cristobalite-type PNO (I212121)
functional: AFQMC
cohesive energy: 4.929 eV atom⁻¹